First-principles data

Q: What does HSE06+SOC give for Al0.8125Ga0.1875As0.875Sb0.125/Cd0.3125Mg0.6875S0.9375Se0.0625 on Ge(110) (remark: this method failed a lab check: barrier for electrons)?
A: The electron barrier from the first layer into the second is -0.289 eV.

Task: estimate the dielectric-dependent PBE0 result for the amorphous Sr0.7Al0.3O1.15/gallium nitride interface (remark: a learned potential made the glass).
Answer: calculated insulator gap 5.283 eV

Task: estimate the r2SCAN+rVV10 result for Tl(0001) on SrO-ended SrTiO3(001) (cubic perovskite structure) (remark: this method failed a lab check: a work of adhesion's change between two substrates).
Answer: work of separation 0.53 J/m², work of adhesion (at most twice the metal's surface energy) 0.53 J/m² and contact angle 83 degrees

Task: estimate the HSE06+SOC result for GaP0.0625As0.9375/GaP0.375As0.625, pseudomorphic on GaAs(001).
Answer: electron barrier from the first layer into the second 0.166 eV, hole barrier from the first layer into the second 0.085 eV, calculated first layer's gap 1.354 eV and calculated second layer's gap 1.605 eV

Task: estimate the r2SCAN+rVV10 with HSE06 band edges result for A-type sesquioxide-structured lanthanum oxide (0001) covered by lead(001).
Answer: electron barrier 2.13 eV

Task: estimate the r2SCAN+rVV10 with HSE06 band edges result for P4/mbm Hf3Si2(100)/I4/mmm Ba4As2O(001) (remark: this method failed a lab check: a barrier's change between two metals on one substrate).
Answer: electron barrier -0.09 eV and hole barrier 1.22 eV

Task: estimate the r2SCAN+rVV10 result for the I4/mcm Cr5B3(101)/P21/m hafnium triselenide (001) interface.
Answer: shortest distance across 1.98 Å and interface dipole -0.18 eV

Q: What does DFT-r2SCAN give for amorphous zirconia with a crystalline HfNbN2 metal gate (remark: a learned potential made the glass)?
A: The work function of the parted electrode is 2.593 eV and the unrelaxed work of separation is 2.635 J/m².

Q: What does r2SCAN+rVV10 give for the C2/c Pd5B2(100)/R-3m KErS2(10-14) interface?
A: The shortest distance across is 2.42 Å and the interface dipole is 1.18 eV.

Task: estimate the HSE06 with r2SCAN's spin-orbit shift result for the tungsten disulfide/Sb2Te2Se vdW heterojunction.
Answer: calculated lower sheet's gap 0.762 eV and calculated upper sheet's gap 2.044 eV

Q: What does r2SCAN with HSE06 band edges give for a lutetium diboride contact on Cd2SeTe(110) (remark: this method failed its lab check)?
A: The electron barrier is -0.10 eV and the hole barrier is 1.20 eV.

Task: estimate the r2SCAN+rVV10 with HSE06 band edges result for rock salt-structured lithium chloride (001) covered by cobalt(0001).
Answer: electron barrier 3.75 eV

Q: What does r2SCAN+rVV10 with HSE06 band edges give for Ir(001) on MgTiO3(10−14) (ilmenite structure)?
A: The electron barrier is 1.66 eV.

Task: estimate the r2SCAN+rVV10 result for the P63/mmc zirconium(10-10)/I4/mcm pentatungsten trisilicide (100) interface.
Answer: work of separation 3.57 J/m², shortest distance across 2.57 Å and contact potential -0.75 eV

Q: What does r2SCAN+rVV10 give for the R-3m Ba3As2O8(01-15)/I-42d silver aluminum selenide (103) interface?
A: The work of separation is 1.24 J/m², the shortest distance across is 1.81 Å and the interface dipole is -2.07 eV.

Task: estimate the r2SCAN+rVV10 with HSE06 band edges result for Fm-3m actinium(100)/I-4 zinc aluminum selenide (100) (remark: this method failed a lab check: a barrier's change between two metals on one substrate).
Answer: electron barrier 0.86 eV and hole barrier 2.37 eV